Ba2FeNbO6 (P4/mmm), +1.6% biaxial strain in the (110) plane by HSE06 => maximum local spin moment 4.233 μ_B
cubic perovskite barium iridium trioxide by RPBE (remark: doubtful) => maximum local spin moment 0.549 μ_B
spinel CdFe2O4 (Fd-3m) by LAK (remark: not the ground state) => maximum local spin moment 4.182 μ_B
Cd3CoMn8O16 (C222) by PBE+U => maximum local spin moment 3.880 μ_B
Mn-Ni compound MnNi (Amm2), +3% uniaxial strain along [010], other dimensions held by LDA => maximum local spin moment 2.558 μ_B, strain energy 6.108 meV per atom, uniaxial tensile stress (negative in compression) 5.217 GPa
PbGeMo2Te6 (R3) by HSE06 => maximum local spin moment 2.331 μ_B
VTaO4 (R-3m) by PBEsol+U => maximum local spin moment 1.926 μ_B
magnesium cobalt nickel silicide (MgCo4Ni2Si6) (Cmmm) by PBE => maximum local spin moment 0.130 μ_B